Computed values

MgNiGe3As4 (space group P-1) by r²SCAN+rVV10 → ΔEf -0.20 eV per atom